DyInMg (space group P6̄2m) was studied in r²SCAN, where its bandwidth of hyperbolic dispersion equals 0.00 eV and its mean imaginary part of the interband dielectric function from 800 to 2500 nm equals 35.
Within r²SCAN, ZrFeIrIn (space group F-43m) is found to have a minimum iron–indium bond distance d_min of 2.80 Å, a minimum zirconium–iron bond distance d_min of 2.80 Å and a minimum zirconium–iridium bond distance d_min of 2.80 Å.
C₁₃H₁₅NO₄Zn (space group P1̄) was studied in r²SCAN+rVV10, where its absolute value of the nuclear quadrupole coupling constant of zinc equals 14.8 MHz and its frequency of the uppermost Zn NQR line equals 4.07 MHz.
Ac₂Mg₆Si₃ (space group P6̄2m) was studied in r²SCAN, where its Bader volume averaged over Ac sites equals 28.6 Å3, its Bader volume averaged over Mg sites equals 9.3 Å3 and its Bader volume averaged over Si sites equals 43.4 Å3.